Calculated properties

- Mo(110) slab with adsorbed atomic H: rev-vdW-DF2 d(H_ads–Mo_surf), shortest 1.93 angstrom